Simulation summary

* rhombohedral lead zirconate titanate 50/50 (R3m, No. 160), lead-site erbium, on the 3a site with 9 O neighbours at a mean 2.77 Å: r²SCAN number of unpaired non-4f electrons (q = +1) 0.0, number of unpaired non-4f electrons (q = 0) 1